DFT results

At the a learned potential, on a structure that the potential relaxed and DFT didn't level, GaBaSi5 [Pnma, no. 62] shows a MLIP-relaxed volume (no DFT relaxation) of 20.40 Å^3/atom, a MLFF formation energy E_form of the MLFF-optimised structure without DFT re-optimisation of -0.195 eV per atom and a machine-learned force field energy above the hull of competing phases (MLFF-optimised geometry, not optimised by DFT) of 28 meV/atom.
According to a learned potential, on a structure that the potential relaxed and DFT didn't, Pd3H2Se [I4/mmm, no. 139] has a MLIP-relaxed volume (no DFT relaxation) of 11.98 Å^3/atom, a MLFF formation energy E_form of the MLFF-optimised structure without DFT re-optimisation of -0.094 eV per atom and a machine-learned force field energy above the hull of competing phases (MLFF-optimised geometry, not optimised by DFT) of 91 meV/atom.
At the a learned potential, on a structure that the potential relaxed and DFT didn't level, IrV2C [R-3m, no. 166] shows a MLIP-relaxed volume (no DFT relaxation) of 11.38 Å^3/atom, a MLFF formation energy E_form of the MLFF-optimised structure without DFT re-optimisation of -0.538 eV per atom and a machine-learned force field energy above the hull of competing phases (MLFF-optimised geometry, not optimised by DFT) of 32 meV/atom.
At the a learned potential, on a structure that the potential relaxed and DFT didn't level, RuMgHoH6 [F-43m, no. 216] shows a MLIP-relaxed volume (no DFT relaxation) of 8.73 Å^3/atom, a MLFF formation energy E_form of the MLFF-optimised structure without DFT re-optimisation of -0.437 eV per atom and a machine-learned force field energy above the hull of competing phases (MLFF-optimised geometry, not optimised by DFT) of 41 meV/atom.
At the a learned potential, on a structure that the potential relaxed and DFT didn't level, MgBi2Te4 [Fd-3m, no. 227] shows a MLIP-relaxed volume (no DFT relaxation) of 35.59 Å^3/atom, a MLFF formation energy E_form of the MLFF-optimised structure without DFT re-optimisation of -0.335 eV per atom and a machine-learned force field energy above the hull of competing phases (MLFF-optimised geometry, not optimised by DFT) of 103 meV/atom.
At the a learned potential, on a structure that the potential relaxed and DFT didn't level, Al4W [Im-3m, no. 229] shows a MLIP-relaxed volume (no DFT relaxation) of 20.32 Å^3/atom, a MLFF formation energy E_form of the MLFF-optimised structure without DFT re-optimisation of 0.031 eV per atom and a machine-learned force field energy above the hull of competing phases (MLFF-optimised geometry, not optimised by DFT) of 200 meV/atom.
According to a learned potential, on a structure that the potential relaxed and DFT didn't, Ga2MgAs2Te2S2 [R-3m, no. 166] has a MLIP-relaxed volume (no DFT relaxation) of 24.64 Å^3/atom, a MLFF formation energy E_form of the MLFF-optimised structure without DFT re-optimisation of -0.661 eV per atom and a machine-learned force field energy above the hull of competing phases (MLFF-optimised geometry, not optimised by DFT) of 45 meV/atom.
At the a learned potential, on a structure that the potential relaxed and DFT didn't level, ZnCu4Pd4 [I4/mmm, no. 139] shows a MLIP-relaxed volume (no DFT relaxation) of 13.19 Å^3/atom, a MLFF formation energy E_form of the MLFF-optimised structure without DFT re-optimisation of -0.222 eV per atom and a machine-learned force field energy above the hull of competing phases (MLFF-optimised geometry, not optimised by DFT) of 76 meV/atom.